CaNpIr₃In in P3̄m1, #164 by DFT-r2SCAN -> magnetic moment 0.61 μB/atom
sodium lanthanum oxide in I4₁/amd, #141 by r2SCAN+rVV10 -> magnetic moment 0.00 μB/atom
NdTl in I4₁/amd, #141 by DFT-PBE (remark: 4f moments left out) -> magnetic moment 0.00 μB/atom
Gd₂Rh₆B in R3m, #160 by DFT-r2SCAN -> magnetic moment 0.76 μB/atom
LiY₂CuSe₄ in R3̄m, #166 by DFT-r2SCAN -> magnetic moment 0.00 μB/atom
K4Ta6O17 in Cmmm by DFT-r2SCAN -> magnetic moment 0.00 μB/atom
Li2CaTiO4 in Pmn21 by r2SCAN+U -> magnetic moment 0.00 μB/atom
Cs₃Pb₂F₉ in R3m, #160 by r2SCAN+rVV10 -> magnetic moment 0.00 μB/atom